Formula & Symmetry & Functional & Free-carrier plasma frequency [eV] & √⟨v_F²⟩ [×10⁵ m/s] & Figure of merit ρ_0λ [×10⁻¹⁶ Ω m²] & Plasma frequency along the direction where it is lowest [eV] & Maximum plasma energy ħω_p [eV] & ρλ along the most favorable axis [×10⁻¹⁶ Ω m²] \\
\hline
SrCaNiGa & R3m & r2SCAN+rVV10 & 4.14 & 4.73 & 14.6 & 3.43 & 4.46 & 13.0 \\
Al3Ir2La & No. 63 & DFT (r2SCAN) & 3.93 & 5.17 & 17.3 & 3.56 & 4.12 & 14.8 \\